Calculated properties

| formula | space group | experiment | method | plasma frequency ωp [eV] | rms band velocity at the Fermi level [×10⁵ m/s] | figure of merit ρ0λ [×10⁻¹⁶ Ω m²] | minimum plasma frequency [eV] | ħω_p (max) [eV] | ρλ product along the best axis [×10⁻¹⁶ Ω m²] |
|---|---|---|---|---|---|---|---|---|---|
| tetragonal Y2Ni3CuGa4 | P-4m2 | - | DFT-r2SCAN | 5.02 | 5.03 | 10.2 | 3.97 | 5.47 | 8.51 |
| Sc3Ru2Cu | Cmmm | - | DFT-r2SCAN | 4.36 | 5.34 | 14.6 | 4.03 | 4.53 | 13.2 |
| tetragonal Ca2ZnAl | P4/mmm | - | DFT-r2SCAN | 4.44 | 6.65 | 17.9 | 3.65 | 5.69 | 11.9 |
| monoclinic Zr3FeSi3 | C2/m | - | DFT-r2SCAN | 1.68 | 2.08 | 39.6 | 1.63 | 1.77 | 36.3 |
| Ti2IrPdCu2Ga2 | P-4m2 | - | DFT-r2SCAN | 3.09 | 3.13 | 16.6 | 3.09 | 3.10 | 16.4 |
| Ni2Si | P-62m | Ni2Si (Pnma): plasma energy = 2.4 eV (optical) | DFT-r2SCAN | 4.02 | 4.69 | 14.8 | 3.57 | 4.80 | 9.53 |
| monoclinic SrPd2Sn3 | C2/m | - | DFT-r2SCAN | 3.22 | 5.33 | 26.9 | 2.75 | 3.90 | 19.1 |
| Au10Al2Bi | Fmmm | - | DFT-r2SCAN | 5.13 | 7.97 | 15.8 | 4.52 | 5.51 | 13.4 |
| LaRh2SbAs | P4/nmm | - | DFT-r2SCAN | 3.25 | 3.98 | 20.2 | 1.58 | 3.82 | 15.0 |
| monoclinic La2CoPN | P2_1/m | - | DFT-r2SCAN | 1.77 | 2.59 | 43.5 | 1.04 | 2.64 | 20.7 |
| ScGa3 | R-3m | - | DFT-r2SCAN | 4.29 | 6.75 | 19.3 | 4.20 | 4.34 | 18.9 |
| orthorhombic ScMgAg | Pnma | - | DFT-r2SCAN | 3.09 | 3.16 | 17.7 | 2.63 | 3.32 | 16.0 |
| tetragonal YZr4Ir5 | P4/mmm | - | DFT-r2SCAN | 4.75 | 4.67 | 11.0 | 2.26 | 5.60 | 8.10 |
| trigonal Pd4Ag3Bi2 | P-3m1 | - | DFT-r2SCAN | 5.27 | 7.73 | 14.1 | 4.23 | 5.72 | 11.9 |
| rhombohedral Mg2Pd4SnSb | R-3m | - | DFT-r2SCAN | 6.30 | 8.70 | 11.1 | 6.15 | 6.38 | 10.8 |
| monoclinic La2CuSiN | P2_1/m | - | DFT-r2SCAN | 2.21 | 3.30 | 36.0 | 1.33 | 3.17 | 19.4 |
| rhombohedral ScPt4Al3 | R-3m | - | DFT-r2SCAN | 5.40 | 8.23 | 14.4 | 4.64 | 5.75 | 12.8 |
| tetragonal Sc5Ni4Al | P4/mmm | - | DFT-r2SCAN | 5.03 | 5.06 | 10.2 | 4.32 | 5.35 | 8.99 |
| tetragonal LaNiAl3 | I4mm | - | DFT-r2SCAN | 4.50 | 5.36 | 13.4 | 4.24 | 4.63 | 13.0 |
| orthorhombic Pr2Pt3Si5 | Ibam | - | DFT-r2SCAN | 3.05 | 5.39 | 30.7 | 2.33 | 3.46 | 24.8 |
| hexagonal MgRh6GeAs3 | P-6m2 | - | DFT-r2SCAN | 2.99 | 3.43 | 20.6 | 2.95 | 3.05 | 19.2 |
| tetragonal Pt4In | I4/m | - | DFT-r2SCAN | 3.88 | 3.33 | 13.8 | 3.71 | 3.96 | 13.7 |
| tetragonal AgIn2Ga | P4/mmm | - | DFT-r2SCAN | 8.54 | 13.3 | 9.61 | 7.09 | 9.18 | 8.52 |
| orthorhombic LiPd6Be5 | Immm | - | DFT-r2SCAN | 5.90 | 8.45 | 13.6 | 5.54 | 6.22 | 12.4 |